DFT results

| Formula | Symmetry | Case | Method | Remark | Result |
|---|---|---|---|---|---|
| HfWN | P31m | neutral N vacancy (site 1 of 2), 27-atom cell | rSCAN | - | density of electronic states g(E) within roughly 0.4 eV on either side of the Fermi level 0.388 states/eV per atom |
| TaTe₈V | P422 | - | RPBE | - | density of electronic states g(E) within roughly 0.4 eV on either side of the Fermi level 0.325 states/eV per atom; spin polarisation near the Fermi level 2.91 %; maximum atom-resolved spin moment 1.211 μ_B |
| WTi3Si4 | Pmm2 | - | r²SCAN+rVV10 | - | density of electronic states g(E) within roughly 0.4 eV on either side of the Fermi level 0.501 states/eV per atom |
| C15 V₂Zr | - | - | DFT (PBEsol) | - | density of electronic states g(E) within roughly 0.4 eV on either side of the Fermi level 1.720 states/eV per atom |
| In₂PSb | R3m | Sn substitutional on In (Sn_In) (next to 1 P and 3 Sb), 7.14% Sn | DFT (PBE) | - | density of electronic states g(E) within roughly 0.4 eV on either side of the Fermi level 0.113 states/eV per atom |
| AgAl₄ | P6̄m2 | - | DFT (PBEsol) | - | density of electronic states g(E) within roughly 0.4 eV on either side of the Fermi level 0.365 states/eV per atom |
| LiCa2Tl | Fm-3m | Ge substituting for Tl, 1 in 8 | DFT (PBEsol) | - | density of electronic states g(E) within roughly 0.4 eV on either side of the Fermi level 0.505 states/eV per atom |
| C₃GeSi₃Sn | P3m1 | neutral vacancy on the Si sublattice (V_Si) (site 3 of 3), 32-atom cell | GFN1-xTB (tight binding) | - | density of electronic states g(E) within roughly 0.4 eV on either side of the Fermi level 0.239 states/eV per atom |
| GeTiY | P4/nmm | neutral vacancy on the Y sublattice (V_Y), 24-atom cell | optB88-vdW | - | density of electronic states g(E) within roughly 0.4 eV on either side of the Fermi level 1.117 states/eV per atom |
| Pd₂Pt | P3̄m1 | Ga substitutional on Pt (Ga_Pt), 1 in 9 | DFT (PBE) | doubtful | density of electronic states g(E) within roughly 0.4 eV on either side of the Fermi level 1.330 states/eV per atom |
| HfN₄Ti₃ | Cmmm | Bi substitutional on Ti (Bi_Ti) (site 1 of 2), 1 in 12 | r²SCAN+SOC | - | density of electronic states g(E) within roughly 0.4 eV on either side of the Fermi level 0.422 states/eV per atom |
| Ag3Sb | Pmm2 | Zn substituting for Ag (site 2 of 3), under -0.5% of biaxial strain in the (001) plane, 16.7% Zn | WC | - | density of electronic states g(E) within roughly 0.4 eV on either side of the Fermi level 0.283 states/eV per atom |
| Pt5SSe7Te2 | Cm | Cl substituting for Se (site 7 of 7), 7.14% Cl | optB88-vdW | - | density of electronic states g(E) within roughly 0.4 eV on either side of the Fermi level 0.303 states/eV per atom |
| HfNbMo2Co4Si4 | Pm | - | DFT-LDA | doubtful: the average over energy may be far from the value at the Fermi level itself, and can even change the other way | density of electronic states g(E) within roughly 0.4 eV on either side of the Fermi level 0.604 states/eV per atom |
| Nb₃W | Pmmm | Ta substitutional on Nb (Ta_Nb) (site 1 of 3), under -0.8% of biaxial strain in the (100) plane ({110} on the underlying cubic axes), 4.17% Ta | DFT (PBEsol) | - | density of electronic states g(E) within roughly 0.4 eV on either side of the Fermi level 0.983 states/eV per atom |
| Ge₅Sn₃ | R3m | neutral interstitial F atom (Fᵢ), 32-atom cell | DFT (PBE) | - | density of electronic states g(E) within roughly 0.4 eV on either side of the Fermi level 0.115 states/eV per atom |
| CCdSiTe | R3m | In substitutional on Cd (In_Cd), 1 in 7 | DFT-LDA | - | density of electronic states g(E) within roughly 0.4 eV on either side of the Fermi level 0.188 states/eV per atom |
| SnGeSe4 | P-3m1 | neutral Sn-on-Se antisite (next to 3 Sn), 24-atom cell | r²SCAN+D3(BJ) | - | density of electronic states g(E) within roughly 0.4 eV on either side of the Fermi level 0.327 states/eV per atom |
| hcp Pt | P6₃/mmc | substitutional Ga dopant (Ga_Pt), 1 in 36 | DFT (PBEsol) | doubtful | density of electronic states g(E) within roughly 0.4 eV on either side of the Fermi level 1.426 states/eV per atom |
| D023 Al₃Hf | - | Zr substitutional on Hf (Zr_Hf), 12.5% Zr | rSCAN | - | density of electronic states g(E) within roughly 0.4 eV on either side of the Fermi level 0.250 states/eV per atom |
| AuCu3-type YSn3 | Pm-3m | Hf substituting for Y, 25% Hf | DFT (r2SCAN) | doubtful | density of electronic states g(E) within roughly 0.4 eV on either side of the Fermi level 0.499 states/eV per atom |
| WMoN2 | Pmm2 | Bi substituting for W, 1 in 8 | DFT (PBEsol) | - | density of electronic states g(E) within roughly 0.4 eV on either side of the Fermi level 0.464 states/eV per atom |
| GeMg₅ | R32 | neutral vacancy on the Mg sublattice (V_Mg) (next to 3 Ge and 9 Mg), 24-atom cell | DFT-LDA | - | density of electronic states g(E) within roughly 0.4 eV on either side of the Fermi level 0.404 states/eV per atom |
| KBi2 | I41/amd | Sr substituting for K, under +3.6% of biaxial strain in the (001) plane, 1 in 8 | RPBE | doubtful | density of electronic states g(E) within roughly 0.4 eV on either side of the Fermi level 0.458 states/eV per atom |
| 4H-BaRuO3 | P63/mmc | neutral Ba vacancy (site 1 of 2), 40-atom cell | DFT (PBEsol) | doubtful | density of electronic states g(E) within roughly 0.4 eV on either side of the Fermi level 0.590 states/eV per atom |
| VB2 | Cmmm | - | DFT (PBEsol) | - | density of electronic states g(E) within roughly 0.4 eV on either side of the Fermi level 0.383 states/eV per atom; orientationally averaged unscreened plasma frequency 6.177 eV; ρ_0λ averaged over transport directions 7.120 10⁻¹⁶ Ω m² |
| Mg3La | Fm-3m | Zr substituting for La, 1 in 8 | DFT (PBEsol) | doubtful | density of electronic states g(E) within roughly 0.4 eV on either side of the Fermi level 0.519 states/eV per atom |
| Li₁₅Si₄ | I4̄3d | - | DFT (PBE) | doubtful | density of electronic states g(E) within roughly 0.4 eV on either side of the Fermi level 0.245 states/eV per atom |
| SeY | Immm | - | AM05 | - | density of electronic states g(E) within roughly 0.4 eV on either side of the Fermi level 0.476 states/eV per atom |
| C1b MnPtSb | - | neutral Pt-on-Sb antisite defect (Pt_Sb), 24-atom cell | DFT (PBEsol) | - | density of electronic states g(E) within roughly 0.4 eV on either side of the Fermi level 0.435 states/eV per atom; spin polarisation near the Fermi level 12.73 %; cell spin magnetic moment 31.89 μ_B; maximum atom-resolved spin moment 3.797 μ_B |
| ScSe₂Te₂V | P6̄m2 | Sb substitutional on Se (Sb_Se), 1 in 8 | PBE+D3(BJ) | - | density of electronic states g(E) within roughly 0.4 eV on either side of the Fermi level 0.685 states/eV per atom; spin polarisation near the Fermi level 0.62 %; cell spin magnetic moment 2.443 μ_B; maximum atom-resolved spin moment 0.937 μ_B |
| hexagonal Si₂Y | - | - | DFT (PBEsol) | - | density of electronic states g(E) within roughly 0.4 eV on either side of the Fermi level 0.521 states/eV per atom |